Calculations on randomly placed V vacancies in V3Si (Pm-3n) (6.2 per 100 lattice sites, or 8% of the V sites, begun with parallel moments, atoms at rest, averaged over directions, two spin channels in parallel) with LDA + Kubo-Greenwood on PBEsol geometries (remark: spin mixing could raise it) yield a residual resistivity of 104 μΩ cm and a residual resistivity per defect concentration of 17 μΩ cm per % of sites.

Calculations on randomly placed Si vacancies in Ti5Si3 (P63/mcm) (6.2 per 100 lattice sites, or 17% of the Si sites, begun with parallel moments, atoms at rest, averaged over directions, two spin channels in parallel) with r²SCAN + Kubo-Greenwood on PBEsol geometries (remark: spin mixing could raise it; the host has few or slow carriers, so it may be off severalfold; some moments ended antiparallel, which may not be the lowest order; this functional tends to overestimate metals' moments; relaxed without spin) yield a residual resistivity of 176 μΩ cm and a residual resistivity per defect concentration of 28 μΩ cm per % of sites.